According to DFT-LDA, I substituting for Te in WSeTe (P63mc) (1 in 8) (remark: doubtful: it includes the strain energy of another functional's geometry) has a substitution energy of 0.6 eV.
According to PBEsol+D3(BJ), Al on the Ge site (Al$_{\mathrm{Ge}}$) in GeSiC$_{2}$ (P-6m2, No. 187) (1 of 9 replaced) (remark: doubtful: it includes the strain energy of another functional's geometry) has a substitution energy of 0.4 eV.
According to GGA-PBEsol, Ge substituting for Si in CoNiSi (F-43m) (1 in 8) has a substitution energy of 0.4 eV.
According to PBE+D3(BJ), In on the Al site (In$_{\mathrm{Al}}$) in layered hexagonal aluminium nitride (1 of 16 replaced) (remark: doubtful: it includes the strain energy of another functional's geometry) has a substitution energy of 4.5 eV.
At the MACE-MPA-0 (machine-learned potential) level, Se on the P site (Se$_{\mathrm{P}}$) (next to 3 Ba and 6 Li) in LiBaP (P31m, No. 157) (1 of 9 replaced) shows a substitution energy of -1.2 eV.
According to DFT-LDA, Cl on the Se site (Cl$_{\mathrm{Se}}$) (site 1 of 2) in Zn$_{3}$S$_{2}$Se (P3m1, No. 156) (1 of 8 replaced) (remark: doubtful: it includes the strain energy of another functional's geometry) has a substitution energy of 1.1 eV.
According to optB88-vdW, a N_S center in trigonal Hf2SSeTe2 (#156) (1 in 4) (remark: doubtful: it includes the strain energy of another functional's geometry) has a substitution energy of 0.7 eV.
According to PET-OMat-S (machine-learned potential), N on the S site (N$_{\mathrm{S}}$) in Zn$_{6}$SSe$_{5}$ (P3m1, No. 156) (1 of 4 replaced) has a substitution energy of 2.6 eV.
At the DFT-LDA level, Na on the Ca site (Na$_{\mathrm{Ca}}$) in Ca$_{2}$ZnP$_{2}$ (I4/mmm, No. 139) (1 of 10 replaced) (remark: doubtful: it includes the strain energy of another functional's geometry) shows a substitution energy of 2.2 eV.
According to r²SCAN, Cl substituting for Te (next to 1 Cd and 3 Mg) in CdMgTe2 (P3m1) (1 in 18) (remark: doubtful: it includes the strain energy of another functional's geometry) has a substitution energy of 0.6 eV.
At the GGA-PBEsol level, Cd substituting for In in In2Ga4P3Sb3 (Pmm2) (1 in 4) shows a substitution energy of 0.1 eV.
According to PET-MAD-S 1.6 (machine-learned potential), Ge on the P site (Ge$_{\mathrm{P}}$) in Al$_{4}$N$_{3}$P (P3m1, No. 156) (1 of 4 replaced) has a substitution energy of 1.4 eV.
At the GGA-PBE level, Br on the Se site (Br$_{\mathrm{Se}}$) in Pb$_{4}$S$_{2}$SeTe (R3m, No. 160) (1 of 4 replaced) shows a substitution energy of 0.1 eV.
At the LAK level, P on the S site (P$_{\mathrm{S}}$) in CsLaS$_{2}$ (R-3m, No. 166) (1 of 14 replaced) (remark: doubtful: it includes the strain energy of another functional's geometry) shows a substitution energy of 3.5 eV.
At the r²SCAN+rVV10 level, In on the Ga site (In$_{\mathrm{Ga}}$) (4-fold site) in inverse spinel magnesium gallium oxide (Imma, No. 74) (1 of 16 replaced) shows a substitution energy of 1.1 eV.
According to PET-OMAD-S (machine-learned potential), Pt on the Os site (Pt$_{\mathrm{Os}}$) in LuOs$_{3}$B$_{2}$ (P6/mmm, No. 191) (1 of 18 replaced) has a substitution energy of -0.9 eV.